Calculated properties

O diffusion along the coincidence interface of Cu(111) with O-terminated α-quartz SiO2(0001) (lattices matched 4:1 by surface cells, in-plane rotation 0°, SiO2 lattice strained to fit by 2.8% and 2.8%) was studied in r2SCAN meta-GGA (remark: this method missed its lab check; an idealized interface), where its activation energy for migration of interstitial O along [-101] equals 1.04 eV.
Within r2SCAN meta-GGA, O diffusion along the coincidence interface of Rh(111) with TiN(001) (lattices matched 16:11 by surface cells, in-plane rotation 4.3°, TiN lattice strained to fit by 2.4% and -0.8%) (remark: this method missed its lab check; an idealized interface) is found to have an activation energy for migration of interstitial O along [-101] of 1.59 eV and an activation energy for migration of interstitial O along [1-21] of 1.59 eV.